DFT results

We ran WC on the (10-11) surface of SrRu2O6 (space group P63/mcm) (8.3 Å film) (remark: doubtful: it includes the strain energy of another functional's geometry) and found that its E_surf is 1.0 J/m².